Computed values

- C12H8BrFO (space group Cc): r2SCAN+rVV10 electron effective mass at 12° from the a axis 2.2 m₀, conduction-band effective mass at 12° from the normal to the (001) plane 5.2 m₀, electron m* (∥ b) 23 m₀
- Hf3Pt2Si3 (space group Cmcm): DFT (r2SCAN) interband part of Im ε(ω) at a photon energy of 0.5 eV 27, interband part of Im ε(ω) at a photon energy of 0.75 eV 26, interband part of Im ε(ω) at a photon energy of 1 eV 26, interband part of Im ε(ω) at a photon energy of 1.25 eV 25, interband part of Im ε(ω) at a photon energy of 1.5 eV 22, interband part of Im ε(ω) at a photon energy of 2 eV 19